DFT results

| Crystal | System | Functional | Remark | Reaction energy to the adsorbed products, relative to the separated reactants [eV] |
|---|---|---|---|---|
| amorphous Ta2O5 surface bearing 4.7 OH groups per nm² | reaction Hf(NMe2)4 → Hf(NMe2)3* + NMe2* (Hf(NMe2)4 = tetrakis(dimethylamido)hafnium), lateral cell area: 1.27 nm² | HSE06-D3(BJ)//r2SCAN+rVV10 | not checked against measurements; one patch of a glass that a learned potential made; the slab has a lower form | -2.15 |